Mo$_{2}$W$_{2}$ZrC$_{5}$ in #156, fixed TaW$_{2}$Mo$_{2}$C$_{5}$ cell by LDA => density of states within about 0.2 eV of the Fermi level 0.373 states/eV per atom
In$_{3}$Fe$_{2}$ in #164 by WC => density of states within about 0.2 eV of the Fermi level 0.467 states/eV per atom, spin polarisation near the Fermi level -39.25 %, largest spin moment on one atom 2.236 μB
SnTaSSe$_{3}$ in #156 by BEEF-vdW => density of states within about 0.2 eV of the Fermi level 0.422 states/eV per atom
BiNi$_{6}$V in #123 by HISS => density of states within about 0.2 eV of the Fermi level 0.476 states/eV per atom
MgHfCu2 in P4/mmm by LDA => density of states within about 0.2 eV of the Fermi level 0.658 states/eV per atom, mean Fermi velocity 4.542 10⁵ m/s
AlCuAg$_{2}$ in #44 by MS-PBEl => density of states within about 0.2 eV of the Fermi level 0.276 states/eV per atom, mean Fermi velocity 10.51 10⁵ m/s
VO$_{2}$ (vanadium dioxide) in #194 by r2SCAN-L => density of states within about 0.2 eV of the Fermi level 0.470 states/eV per atom, spin polarisation near the Fermi level -73.30 %, largest spin moment on one atom 0.665 μB
orthorhombic tungsten diphosphide, +4.5% [010]/[100] shear strain by rVV10 => density of states within about 0.2 eV of the Fermi level 0.183 states/eV per atom